Formula, Space group, System, Theory, Surface energy [J/m²]
(11-20) ClFLi₂ surface, P3m1, 7.1 Å thin film, DFT-r2SCAN, 0.07